Calculated properties

r²SCAN predicts that tetragonal CaSmCuO₃Cl (P4/nmm) has an average on-site IFC (Ca) of 87 N/m, an average on-site IFC (Sm) of 233 N/m, an average on-site IFC (Cu) of 226 N/m, an average on-site IFC (O) of 161 N/m and an average on-site IFC (Cl) of 54 N/m.

r²SCAN gives tetragonal sodium tetrafluoroaurate(III) (NaAuF₄) (I4/mcm) an average on-site IFC (Na) of 38 N/m, an average on-site IFC (Au) of 578 N/m and an average on-site IFC (F) of 145 N/m.

r²SCAN gives GdVO4 (I41/a) an average on-site IFC (Gd) of 186 N/m, an average on-site IFC (V) of 728 N/m and an average on-site IFC (O) of 229 N/m.

r2SCAN+rVV10 predicts that monoclinic AlAsSe₃ (C2/m) has an average on-site IFC (Al) of 148 N/m, an average on-site IFC (As) of 154 N/m and an average on-site IFC (Se) of 120 N/m.

r2SCAN+U predicts that tetragonal Gd₂Mo₂O₇ (I4₁/a) has an average on-site IFC (Gd) of 183 N/m, an average on-site IFC (Mo) of 408 N/m and an average on-site IFC (O) of 188 N/m.

r²SCAN gives tetragonal EuCuSeF (P4/nmm) an average on-site IFC (Eu) of 101 N/m, an average on-site IFC (Cu) of 35 N/m, an average on-site IFC (Se) of 100 N/m and an average on-site IFC (F) of 75 N/m.

r2SCAN+U predicts that tetragonal MnAs₂O₄ (P4₂/mbc) has an average on-site IFC (Mn) of 153 N/m, an average on-site IFC (As) of 351 N/m and an average on-site IFC (O) of 198 N/m.

r2SCAN+U gives trigonal CoU₂O₆ (P321) an average on-site IFC (Co) of 148 N/m, an average on-site IFC (U) of 424 N/m and an average on-site IFC (O) of 146 N/m.

r²SCAN predicts that rhombohedral Ca₄IrO₆ (R3̄c) has an average on-site IFC (Ca) of 123 N/m, an average on-site IFC (Ir) of 649 N/m and an average on-site IFC (O) of 159 N/m.

r2SCAN+rVV10 gives orthorhombic Ba₂MgP₂ (Cmc2₁) an average on-site IFC (Ba) of 74 N/m, an average on-site IFC (Mg) of 76 N/m and an average on-site IFC (P) of 84 N/m.

r²SCAN gives rhombohedral Ca₂ZrSnO₆ (R3) an average on-site IFC (Ca) of 125 N/m, an average on-site IFC (Zr) of 374 N/m, an average on-site IFC (Sn) of 427 N/m and an average on-site IFC (O) of 187 N/m.

r²SCAN predicts that rhombohedral zinc fluorozirconate (ZnZrF₆) (R3̄) has an average on-site IFC (Zn) of 176 N/m, an average on-site IFC (Zr) of 470 N/m and an average on-site IFC (F) of 122 N/m.

r²SCAN predicts that monoclinic Cu₂ZnGeTe₂S₂ (C2) has an average on-site IFC (Cu) of 67 N/m, an average on-site IFC (Zn) of 85 N/m, an average on-site IFC (Ge) of 177 N/m, an average on-site IFC (Te) of 132 N/m and an average on-site IFC (S) of 139 N/m.

r2SCAN+rVV10 gives ZnInAlTe2Se2 (P1) an average on-site IFC (Zn) of 86 N/m, an average on-site IFC (In) of 130 N/m, an average on-site IFC (Al) of 151 N/m, an average on-site IFC (Te) of 115 N/m and an average on-site IFC (Se) of 120 N/m.

r²SCAN gives Er3NiAl3Ge2 (P-62m) an average on-site IFC (Er) of 133 N/m, an average on-site IFC (Ni) of 91 N/m, an average on-site IFC (Al) of 102 N/m and an average on-site IFC (Ge) of 126 N/m.

r²SCAN predicts that tetragonal Ba₃Fe₂O₅Te (P4/mmm) has an average on-site IFC (Ba) of 106 N/m, an average on-site IFC (Fe) of 200 N/m, an average on-site IFC (O) of 124 N/m and an average on-site IFC (Te) of 73 N/m.

r2SCAN+U gives triclinic MnMoO₃(SeO₃)·H₂O (P1̄) an average on-site IFC (Mn) of 130 N/m, an average on-site IFC (Mo) of 763 N/m, an average on-site IFC (H) of 256 N/m, an average on-site IFC (Se) of 542 N/m and an average on-site IFC (O) of 289 N/m.

r²SCAN predicts that tetragonal lithium hexafluoroplatinate(IV) (Li₂PtF₆) (P4₂/mnm) has an average on-site IFC (Li) of 50 N/m, an average on-site IFC (Pt) of 863 N/m and an average on-site IFC (F) of 161 N/m.

r2SCAN+U predicts that monoclinic manganese iron cyclotetraphosphate (MnFeP₄O₁₂) (C2/c) has an average on-site IFC (Mn) of 138 N/m, an average on-site IFC (Fe) of 171 N/m, an average on-site IFC (P) of 1034 N/m and an average on-site IFC (O) of 391 N/m.

r2SCAN+U predicts that monoclinic Ba₃Ti₂MoO₉ (C2/m) has an average on-site IFC (Ba) of 131 N/m, an average on-site IFC (Ti) of 272 N/m, an average on-site IFC (Mo) of 396 N/m and an average on-site IFC (O) of 159 N/m.

r2SCAN+rVV10 predicts that monoclinic Ag₂HgGeTeSe₃ (Cm) has an average on-site IFC (Ag) of 54 N/m, an average on-site IFC (Hg) of 57 N/m, an average on-site IFC (Ge) of 179 N/m, an average on-site IFC (Te) of 111 N/m and an average on-site IFC (Se) of 116 N/m.

r²SCAN gives cubic Pt₇Cu (Fm3̄m) an average on-site IFC (Pt) of 189 N/m and an average on-site IFC (Cu) of 82 N/m.

r2SCAN+rVV10 predicts that tetragonal Cu₂MgSnTe₄ (I4̄) has an average on-site IFC (Cu) of 66 N/m, an average on-site IFC (Mg) of 85 N/m, an average on-site IFC (Sn) of 139 N/m and an average on-site IFC (Te) of 114 N/m.

r2SCAN+U predicts that Ba2Co2ClF7 (P21/m) has an average on-site IFC (Ba) of 92 N/m, an average on-site IFC (Co) of 205 N/m, an average on-site IFC (Cl) of 60 N/m and an average on-site IFC (F) of 87 N/m.

r2SCAN+rVV10 gives triclinic YPSe₃S (P1̄) an average on-site IFC (Y) of 117 N/m, an average on-site IFC (P) of 311 N/m, an average on-site IFC (Se) of 127 N/m and an average on-site IFC (S) of 141 N/m.

r²SCAN gives Ca5Ge3O11 (P-1) an average on-site IFC (Ca) of 133 N/m, an average on-site IFC (Ge) of 590 N/m and an average on-site IFC (O) of 228 N/m.

r²SCAN gives orthorhombic Dy₂SnS₅ (Pbam) an average on-site IFC (Dy) of 119 N/m, an average on-site IFC (Sn) of 172 N/m and an average on-site IFC (S) of 119 N/m.

r2SCAN+U predicts that rhombohedral Mn₇F₁₆ (R3̄) has an average on-site IFC (Mn) of 215 N/m and an average on-site IFC (F) of 99 N/m.

r2SCAN+rVV10 predicts that hexagonal Ba₂Zn₂Bi₂O (P6₃/mmc) has an average on-site IFC (Ba) of 71 N/m, an average on-site IFC (Zn) of 87 N/m, an average on-site IFC (Bi) of 91 N/m and an average on-site IFC (O) of 106 N/m.

r2SCAN+rVV10 predicts that AuF2 (Immm) has an average on-site IFC (Au) of 241 N/m and an average on-site IFC (F) of 91 N/m.

r2SCAN+rVV10 gives monoclinic Hg₂CdS₃ (Cc) an average on-site IFC (Hg) of 68 N/m, an average on-site IFC (Cd) of 96 N/m and an average on-site IFC (S) of 119 N/m.

r2SCAN+rVV10 gives trigonal GeSiSe₃ (P3̄1m) an average on-site IFC (Ge) of 72 N/m, an average on-site IFC (Si) of 243 N/m and an average on-site IFC (Se) of 109 N/m.